Computed values

1. La-Ag-Cu-Al compound La<sub>2</sub>Ag<sub>3</sub>CuAl<sub>4</sub> [P-4m2, no. 115], Ga<sub>Al</sub> defect (site 2 of 3), 5% Ga doping: DFT-r2SCAN cell length a 4.429 Å, unit-cell parameter c 10.59 Å, avg. dopant–NN distance (4 neighbors) 2.636 Å, volumetric strain based on volume per atom -0.027 %
2. HfSeTe, V<sub>Hf</sub><sup>0</sup> defect (next to 3 Se and 3 Te) in a sheet, supercell of 27 atoms: DFT-HSE06 calculated widest gap in the density of states around E<sub>F</sub> 0.802 eV
3. barium gold phosphide Ba<sub>2</sub>AuP [R3m, no. 160], (11-20)-oriented surface, film 4.6 angstroms in thickness: DFT-HSE06 calculated E<sub>g</sub> 1.70 eV
4. As<sub>2</sub>Ca<sub>4</sub>ClI [C2/m, no. 12]: DFT-HSE06 calculated E<sub>g</sub> 2.28 eV
5. β-GaSe [P6<sub>3</sub>/mmc, no. 194], Fe<sub>Se</sub> defect, 1/16 substitution: r2SCAN+D3(BJ) energy of substitution 4.30 eV
6. Fe-Co-Pt compound Fe<sub>3</sub>Co<sub>2</sub>Pt<sub>4</sub> [C2/m, no. 12], (100)-oriented surface, film 7.9 angstroms in thickness: PET-OMat-S (machine-learned potential) surface energy γ 2.15 J/m2
7. palladium nickel aluminum phosphide Pd<sub>4</sub>NiAlP [P4/mmm, no. 123], V<sub>Ni</sub><sup>0</sup> defect, supercell of 28 atoms: DFT-r2SCAN density of states within about 0.4 eV of the Fermi energy 0.267 states/eV per atom
8. half-Heusler CoGeNb(110), film 6.0 angstroms in thickness: DFT-r2SCAN ⟨d<sub>NN</sub>⟩ 2.375 Å, film thickness (nucleus to nucleus) 4.042 Å, shortest interatomic contact 2.345 Å
9. Ca-Au-Bi compound Ca<sub>2</sub>Au<sub>3</sub>Bi [P6/mmm, no. 191], Sc<sub>Ca</sub> defect (next to 12 Au and 2 Ca), 1/12 substitution: DFT-PBEsol energy of substitution 0.13 eV
10. Sc-Zr-Au compound ScZr<sub>2</sub>Au<sub>6</sub> [C2/m, no. 12]: DFT-PBEsol min. optical phonon freq. at Γ (imag. as negative) 33.32 cm-1
11. monoclinic FOSc(010) [P2<sub>1</sub>/c, no. 14], film 7.7 angstroms in thickness: DFT-r2SCAN ionization potential (IP) 3.98 eV
12. potassium gallium antimonide KGaSb<sub>4</sub> [Pnma, no. 62], Al<sub>Ga</sub> defect, 1/8 substitution: DFT-r2SCAN calculated widest gap in the density of states around E<sub>F</sub> 0.567 eV, calculated E<sub>LUMO</sub> − E<sub>HOMO</sub> 0.567 eV